1. Si(001)–SiO$_2$ interface, O atom (bonded to 2 Si at 1.60 to 1.63 Å with an angle of 158°; 3.5 Å from the defect's centre; 1.0 Å into the Si from the interface) at a Si dangling bond (backed by three Si, a model of the Pb1 centre) with added O (charge 0; spin moment 1 μB; 0.6 Å into the Si from the interface) in a stack: PBEsol ΔSCF on HSE06 geometries (remark: atoms' shifts narrowly missed their lab check; one small model of the interface; the defect has rebonded away from its first site) initial-state term of ΔE$_B$(O 1s) relative to the same atom in the defect-free model 0.02 eV, final-state component of the O 1s CLS vs. the same atom in the defect-free cell -0.05 eV